Simulation summary

Within r²SCAN+rVV10, the reaction H(surface) + 1/2 Br2(g) → Br(surface) + 1/2 H2(g) on H-terminated Ge(110) surface, one H atop each top Ge atom, after Br substitution of 4.4 H nm⁻² (1.36 nm² slab cell) (remark: this method missed its lab check on metals) is found to have a mean reaction energy (from zero up to this coverage) of -1.38 eV. Within HSE06//r²SCAN+rVV10, the reaction N(g) → N(surface) on initially clean Si(100)-p(2×2) with buckled dimers after adsorption of 1.7 N atoms per nm² (1.18 nm² slab cell) (remark: r2SCAN+rVV10 missed its lab check on metals; a rebuilt layer, which a real surface needn't reach) is found to have a mean reaction energy (from zero up to this coverage) of -5.96 eV.